According to HSE12s, body-centered cubic elemental silver (+3.6% uniaxial strain along [001]) has a density of states within about 0.2 eV of the Fermi energy of 0.242 states/eV per atom and a mean Fermi speed of 16.00 10⁵ m/s.